Computed values

| crystal | space group | system | method | remark | result |
|---|---|---|---|---|---|
| product complex of the vapor-phase ligand redistribution AlH(CH$_{3}$)$_{2}$ + BCl$_{3}$ → AlH(CH$_{3}$)Cl + BCl$_{2}$CH$_{3}$ | - | multiplicity: singlet | PBE0-D3(BJ)//ωB97X-D3(BJ) | not checked against measurements | enthalpy at 298 K relative to the separated reactants -218.4 kJ/mol |
| amorphous Ga$_{2}$O$_{3}$ (a-Ga$_{2}$O$_{3}$) | - | Ga atom (bonded to 5 O; 3.40 Å from the defect) at interstitial H (charge +1; as a hydroxyl; nearest metals Ga at 2.4 Å, Ga at 2.5 Å, Ga at 2.7 Å, Ga at 3.1 Å and Ga at 3.3 Å) | DFT-r2SCAN | such values missed their lab check; a learned potential made the glass; includes a lasting rearrangement of the glass | quadrupole coupling C_Q of ⁷¹Ga 17.7 MHz; field-gradient asymmetry η 0.65 |
| low-density amorphous InGaZnO$_{4}$ (4.75 g/cm³) | - | Zn atom (bonded to 4 O; 3.73 Å from the defect) at an O vacancy holding one H (charge +1; as H on metal; the missing O was bonded to 2 In and 1 Ga; nearest metals Ga at 1.9 Å, In at 2.1 Å, In at 2.5 Å, Ga at 3.3 Å and In at 3.7 Å) | DFT-r2SCAN | not checked against measurements; a learned potential made the glass; without the cell's charged background, about 0.2 eV higher per unit of positive charge; with the core hole its sign may differ | initial-state Zn 1s binding-energy shift (relative to its element's mean in the defect-free film) -0.04 eV; initial-state Zn 1s binding-energy shift (relative to the same atom without the defect) 0.16 eV |
| the aqueous cleavage of the Si-N bond of Si(NH2)3-NH2 (a cluster model of silicon nitride) by H3PO4 with H3O⁺ | - | 3 further explicit waters, etchant at 1 mol/L, its parts already together, associative path | ωB97M-V/C-PCM//B3LYP-D4 | this method missed its lab check | Gibbs energy of the reactant complex relative to the separated reactants (25 °C) -55.0 kJ/mol; Gibbs energy of the first transition state relative to the separated reactants (Si-O forms, 25 °C) -40.0 kJ/mol; Gibbs energy of the first intermediate relative to the separated reactants (adduct, 25 °C) -57.6 kJ/mol; Gibbs energy of the second intermediate relative to the separated reactants (adduct, 25 °C) -47.0 kJ/mol; Gibbs energy of the second transition state relative to the separated reactants (4 H transfers, 25 °C) -34.9 kJ/mol; Gibbs energy of the third intermediate relative to the separated reactants (adduct, 25 °C) -128.5 kJ/mol |
| amorphous SiN:H containing 20 at.% hydrogen (modeled as Si$_{44}$N$_{62}$H$_{26}$) | - | reaction Si-H + NH3 → Si-NH2 + H2 of one molecule with one Si-H bond, for a single 1.48 Å bond judged typical, the attacked silicon binding hydrogen at 1.48 Å and three nitrogen atoms at 1.71, 1.75 and 1.75 Å, the leaving hydrogen binding 1 Si | r2SCAN+rVV10 | this method missed its lab check on reaction energies; the glass is a bond-switching model | free energy of reaction (each gas at 1 bar, with the by-product removed to the gas, 25 °C) -0.43 eV; free energy of reaction (each gas at 1 bar, with the by-product removed to the gas, 400 °C) -0.29 eV; free energy of reaction (each gas at 1 bar, with the by-product removed to the gas, 900 °C) -0.16 eV |
| interstitial H in amorphous In-Ga oxide (In:Ga = 2:1) | - | 180-atom sample no. 1 | r2SCAN + transition-state theory | a learned potential made the glass; the activation energy is too high, to judge by measurements | log10 of the defect's diffusivity in cm²/s (charge +1, at 100 °C) -19.5; log10 of the defect's diffusivity in cm²/s (charge +1, at 200 °C) -15.7; log10 of the defect's diffusivity in cm²/s (charge +1, at 300 °C) -13.1; log10 of the defect's diffusivity in cm²/s (charge +1, at 400 °C) -11.3 |
| gaseous N2H | - | name: diazenyl radical | ωB97M-V//ωB97X-D3(BJ) | not checked against measurements; the neutral has a lower form | vertical ionization energy 9.37 eV; adiabatic electron affinity (the anion is in loosely held pieces) 1.10 eV |
| Si(001)-(2×1):H surface (termination intact outside the sites involved) | - | band of the bend of GeH bonded to Ge and two Si (2 modes per cell) at the reacting site after the step SnH4(g) → SnH3* + H* (at the two atoms of one dimer (bare Ge and bare Ge)), cell covering 2.4 square nanometres | DFT-PBEsol | not checked against measurements; the product may have lower forms; rough, from few k-points | infrared intensity (per cell, summed over both in-plane directions) 650 km/mol |
| HfZrO4 | Pc | vacancy of Hf next to a vacancy of O, polar orthorhombic phase, Hf and Zr in alternate (001) planes, charge -1, spin 1/2, on the O site with 2 Hf and 1 Zr at a mean 2.11 Å, about C1 symmetry, nucleus: Zr with 7 O at 2.10 to 2.25 Å, 2.1 Å from the atom with the most spin | DD-PBE0 on HSE06 geometries | this charge is never the stable one; the isotropic part lacks core polarization | axial ⁹¹Zr hyperfine coupling b (A∥ = a + 2b) -0.83 MHz |
| gaseous WF5(NEt2) | - | name: (diethylamido)pentafluorotungsten | ωB97X-D3(BJ) | - | zero-point energy 4.159 eV |
| the reaction CH2N* → CH2* + N* on Si-terminated NbSi2(10-12) | - | - | harmonic transition-state theory on r2SCAN+rVV10//rev-vdW-DF2 | the same calculation in rev-vdW-DF2 missed its lab check on barriers; the surface itself rearranges | log10 of the forward rate constant in s⁻¹ (200 °C) 3.5; log10 of the forward rate constant in s⁻¹ (300 °C) 5.2; log10 of the forward rate constant in s⁻¹ (400 °C) 6.3; log10 of the backward rate constant in s⁻¹ (300 °C, per site at unit coverages) -0.6 |
| cubic dysprosium oxide | Ia$\bar{3}$, #206 | substitutional N impurity at the O site, Δμ$_{i}$ = 0 for all elements, relative to the elemental phases | rev-vdW-DF2 with HSE06 band edges | the guest's 4f shell is frozen; not checked against measurements | formation energy with Fermi level in mid gap 5.24 eV; most stable charge with Fermi level in mid gap -1 e |
| Ta_Mo–H_ad complex in free-standing monolayer 2H-MoS$_{2}$ | - | - | DFT-HSE06 | the same atoms are lower as another defect; such values missed their lab check | transition level above valence band (+1/0) -0.21 eV; transition level below conduction band (+1/0) 2.43 eV; transition level relative to the vacuum level (+1/0) -6.59 eV; transition level above valence band (0/-1) 2.24 eV; transition level below conduction band (0/-1) -0.02 eV; transition level relative to the vacuum level (0/-1) -4.13 eV |
| Si(OEt)4 adsorbed on Si0.5Ge0.5(100)-(2×1), with one Cl on each dimer atom | - | not dissociated, surface concentration 0.82E14 cm-2 | r2SCAN+rVV10 | not checked against measurements; one random arrangement of the alloy | adsorption energy (negative if bound) -0.61 eV |
| θ-alumina | - | Al monovacancy adjacent to a substitutional Ge impurity at the Al site, at the lowest point of the migration energy curve | DFT-HSE06 | not checked against measurements | relaxation volume (charge -2, Fermi level at the valence band top) 2.1 Å³; relaxation volume (charge -2, Fermi level at the conduction band bottom) -12.4 Å³ |
| polar orthorhombic (Pca21) ZrO$_{2}$ with Ba on 3.12% of the cation sites and Ta on 6.25% of the cation sites | - | unstressed, disorder represented by a single Zr$_{29}$Ta$_{2}$BaO$_{64}$ quasirandom cell | r2SCAN+rVV10 | - | effective coordination number of O 3.3; mean bond length of O 2.138 Å |
| adsorbate-free monoclinic HfO$_{2}$($\bar{1}$11) | - | one impact of a neutral 25 eV H atom, incident along the normal, on a line that passes 0.80 Å from O 1.2 Å below the top and 1.59 Å from Hf 1.2 Å below the top, slab at 0 K | r2SCAN molecular dynamics | the error in the total energy is over a tenth of the energy lost; the slab is thin for this impact; one trajectory, not a mean | kinetic energy of the atoms that stay (at the run's end, after 93 fs) 0.44 eV; gain in potential energy (at the run's end, after 93 fs) 0.64 eV; energy carried off by the damping that stands for the surrounding solid (at the run's end, after 93 fs) 0.11 eV |
| cubic molybdenum | Im$\bar{3}$m, #229 | substitutional Si atom | r2SCAN + defect scattering theory | - | residual resistivity in the dilute limit 6.15 μΩ cm per at.% |
| gas-phase reaction In(OMe)3 + HF → InF(OMe)2 + MeOH | - | - | PBE0-D3(BJ) | not checked against measurements | reaction enthalpy at 298 K -35.8 kJ/mol; reaction entropy at 298 K and 1 bar 40 J/(mol K) |
| beta-silicon nitride | - | N monovacancy, 3-coordinate N site, mean N–Si bond length 1.74 Å, spin-only moments 0 μB (charge -1) and 1 μB (charge -2), charge -2 in a higher-lying local minimum | DD-r2SCAN | - | mass-weighted displacement ΔQ between the charge states (-1/-2) 1.32 amu^½ Å; largest displacement of an atom between the charge states (-1/-2) 0.18 Å |
| atomic O adsorbed on Ru(0001), with a full layer of H in fcc hollows | - | coverage 0.99 per nm², reacted: OH (with H from the surface, on Ru) | rev-vdW-DF2 | not checked against measurements; other products may be lower | reactive adsorption energy from the gas (negative if exothermic) -5.06 eV |
| the reaction NH3* + Br* → NH2* + HBr* on Al-terminated Al3Ta(110) | - | - | harmonic transition-state theory on RPBE//rev-vdW-DF2 | a lower minimum lies just before the saddle | log10 of the forward rate constant in s⁻¹ (200 °C, per site at unit coverages) -2.3; log10 of the forward rate constant in s⁻¹ (300 °C, per site at unit coverages) 0.2; log10 of the forward rate constant in s⁻¹ (400 °C, per site at unit coverages) 1.9 |
| a-GaZnO (Ga:Zn = 2:1) | - | Ga atom (bonded to 5 O at 1.87 to 2.02 Å), defect-free quenched configuration #2 | HSE06 on r2SCAN geometries | such values missed their lab check; a learned potential made the glass | quadrupole coupling C_Q of ⁷¹Ga -10.4 MHz |
| CH$_{2}$OH adsorbed on the Rh(111) surface precovered with 9.9 × 10^14 CO/cm² | - | 1.01 nm² of surface per periodic cell | rev-vdW-DF2 | this method missed its lab check on clean surfaces | formation energy (against CH4(g), H2O(g) and H2(g)) 1.33 eV; change in adsorption energy from the clean surface (positive if weaker) 0.42 eV |